Simulation summary

| Crystal | Space group | System | Theory | Remark | Result | experimental value |
|---|---|---|---|---|---|---|
| Zr3PtGa5 | P-62m, hexagonal | - | r²SCAN | - | formation energy -0.7 eV per atom | - |
| SrPb2SnTe4 | P2/m, monoclinic | - | HSE | - | formation energy -0.8 eV per atom | - |
| Sr2IrGe | R3m, rhombohedral | same cell size and shape as Sr2NiGe | HSE | - | computed band gap 0.0 eV | - |
| In5AlSb6 | Pmm2, orthorhombic | - | GGA-PBEsol | - | elastic Debye temperature 203.7 K | - |
| TiB | Cmcm | - | PBEsol+DMFT | - | largest lasting moment of a d shell in the paramagnet 0.121 μB; largest instantaneous moment of a d shell 1.573 μB; mass enhancement of the quasiparticles 1.142 | - |
| V5Fe | Cmmm, orthorhombic | - | SevenNet-0 (machine-learned potential) | - | volume 13 Å³ per atom | - |
| TiMnTe4 | P-3m1, trigonal | at 1.5 GPa | r2SCAN+rVV10 | - | change in volume -4.427 % | - |
| HfPtS4 | P-3m1, trigonal | -2% isotropic strain within the (0001) plane | optB88-vdW | - | energy relative to the unstrained cell 10.31 meV/atom; mean in-plane stress, positive in tension -4.046 GPa | - |
| Y2ScInN4 | Cmmm | +1.2% biaxial strain in the (001) plane | PET-OMat-S (machine-learned potential) | - | volume 14 Å³ per atom | - |
| CaMo2O4 | I41/amd, tetragonal | - | HSE | - | volume 12 Å³ per atom | - |
| ZrNbAl4 | F-43m, cubic | +1% isotropic strain within the (001) plane | r²SCAN | - | density of states within about 0.2 eV of the Fermi level 0.369 states/eV per atom; energy relative to the unstrained cell 3.192 meV/atom; mean in-plane stress, positive in tension 3.003 GPa | - |
| CIN | R3m | at 2 GPa | HSE06+D3 | - | change in volume -19.06 % | - |
| SrZrPbO5 | P-1 | - | GGA-PBEsol | - | computed band gap 1.2 eV | - |
| Ta5Pd2 | I4/mmm, tetragonal | +0.8% isotropic strain within the (001) plane | HSE | - | density of states within about 0.2 eV of the Fermi level 0.697 states/eV per atom; energy relative to the unstrained cell 2.205 meV/atom; mean in-plane stress, positive in tension 2.355 GPa | - |
| La3SbBiAs | C2/c, monoclinic | at 1 GPa | GGA-PBEsol | - | density of states within about 0.4 eV of the Fermi level 0.222 states/eV per atom | - |
| Nb2Te | P4/nmm, tetragonal | - | rVV10 | - | volume 22 Å³ per atom | - |
| GaAl2NAs2 | Imm2, orthorhombic | - | GGA-PBEsol | - | formation energy -0.5 eV per atom | - |
| Sc2Se3 | C2/m, monoclinic | - | LDA | - | formation energy -1.7 eV per atom | - |
| TiAgAl2 | P-6m2 | - | r²SCAN | - | lattice constant a 2.896 Å; lattice constant c 8.965 Å; density 5.349 g/cm³; mean distance to the nearest neighbour 2.792 Å | - |
| TiPtSi | P63mc, hexagonal | same cell size and shape as TiCoSi | GGA-PBEsol | - | resistivity from phonons at 300 K (in the basal plane) 26.16 μΩ cm; resistivity from phonons at 300 K (along c) 38.02 μΩ cm; electron-phonon coupling constant λ 0.253; electrons' mean free path at 300 K 9.655 nm | - |
| CaCl2 | P42/mnm, tetragonal | - | HSE | - | computed band gap 6.9 eV | CaCl2 (Pnnm): band gap 10.5 eV (single crystal, XPS and quantum yield) |
| HfSn3O8 | I-42m, tetragonal | - | BEEF-vdW | doubtful: the cell and its end members may not have kept one structure | energy of mixing from HfO2 and SnO2 in the P42/nmc structure -8.745 meV/atom | - |
| La6MoS12 | R-3, rhombohedral | - | GGA-PBEsol | - | hole mass (harmonic mean over directions) 1.232 m_e; shear modulus (Hill average) 23.08 GPa; Young's modulus (Hill average) 61.33 GPa; elastic constant C11 98.25 GPa; elastic constant C12 56.37 GPa | - |
| ordered Mg2Sn0.5Ge0.5O4 | F-43m, cubic | - | MACE-MPA-0 (machine-learned potential) | - | volume 11 Å³ per atom | - |
| CaHfIrAl | F-43m | - | BEEF-vdW | - | extinction coefficient at 193 nm 2.230 | - |
| NiTe | R-3m, rhombohedral | uniaxially strained by +2% along [1-100], zero transverse strain | PBEsol+DMFT | - | largest lasting moment of a d shell in the paramagnet 0.073 μB; largest instantaneous moment of a d shell 1.011 μB; mass enhancement of the quasiparticles 1.333 | - |
| TaIrSi | F-43m, cubic | - | GGA-PBEsol | doubtful | hole mass (harmonic mean over directions) 0.690 m_e | - |
| Cd3STe2 | P63mc | - | r2SCAN+SOC | - | formation energy -0.6 eV per atom | - |
| CdSnZn2Te4 | C2/m | - | HSE | - | volume 27 Å³ per atom | - |
| NiAuIn2 | R3m, rhombohedral | same cell size and shape as NiAuAg2 | GGA-PBEsol | without LO-TO splitting | highest zone-center phonon frequency 288 cm⁻¹ | - |
| InLaYAl | F-43m, cubic | - | HSE | - | formation energy -0.5 eV per atom | - |
| Nb5Mo | P4/mmm, tetragonal | - | GGA-PBEsol | - | density of states within about 0.2 eV of the Fermi level 1.147 states/eV per atom; shear modulus (Hill average) 43.88 GPa; Young's modulus (Hill average) 122.5 GPa; elastic constant C11 305.4 GPa; elastic constant C12 146.9 GPa; elastic constant C13 143.2 GPa | - |